Simulation summary

Q: What does PET-OMat-S (machine-learned potential) give for Hf2ZrNi [P4/mmm] (remark: without LO-TO splitting)?
A: The highest-frequency Γ mode without LO–TO splitting is 170 cm⁻¹.

Task: estimate the r2SCAN result for ZrNi₂Si₂ [I4/mmm].
Answer: average DOS within approximately ±0.2 eV of the Fermi level 0.548 states/eV per atom